Simulation summary

| crystal | symmetry | theory | result |
|---|---|---|---|
| LuSc4N5 | I4/m | GGA-PBEsol | bulk elastic modulus 206 GPa |
| cubic ruthenium silicide RuSi2 | Fm-3m | PET-OMAD-S (machine-learned potential) | mean atomic volume 14.8 Å^3/atom |